We ran r2SCAN+rVV10 on the reaction C=C + NH3 → C(NH2)-CH of one molecule with one C=C bond in a-C:H (36 at.% H, C96H54) (at one 1.35 Å bond picked as typical, with the attacked C bonded to 3 C, and the double bond's other C to 1 H and 2 C at angles of 120° and 124° to the bond, before the molecule comes) (remark: the glass is a bond-switching model) and found that its QTAIM charge of the attacked C center is -0.13 e and its AIM charge on the double bond's other C is 0.10 e.